DFT results

Y₃NiGa₃Si₂ (10-10) surface (No. 189), thickness t = 11.8 Å; r2SCAN meta-GGA; surface energy 1.08 J/m²
Cs₄Mg₂SnSi (No. 38); PET-OMat-S (machine-learned potential); shear modulus (Hill average) 4.38 GPa; Young's modulus (Hill average) 11.55 GPa; highest zone-centre vibration of the computed cell 332.1 cm⁻¹; energy of mixing from Cs2MgSi and Cs2MgSn in the Cmcm structure 2.125 meV/atom; Poisson's ratio (Hill average) 0.318; longitudinal speed of sound in a polycrystal 2.233 km/s
TaNb2Mo3 (Amm2), (110) surface, 7.8 Å film; optB88-vdW; work function 4.20 eV
NbMo (001) surface (No. 227), thickness t = 12.8 Å; DFT (PBEsol); work function 3.81 eV